DFT results

[r2SCAN ΔSCF on r2SCAN+rVV10 geometries] α-cristobalite SiO2(101) with 4.9 Q³ silanols/nm², C atom (in C2H6NSi; bonded to 2 H, N and Si) of the adsorbed product of the step O-SiH(NMe2)2* → O-SiH(NMeCH2)* + HNMe2 (earlier: SiH(NMe2)3 binds at O-H and loses NMe2 as HNMe2), surface concentration Γ = 0.61 nm⁻² (remark: its lab check passed, but had no case like this; the product may have lower forms): C 1s binding energy (referenced to the vacuum level of the adsorbate-free surface, calibrated to one measured line) = 290.70 eV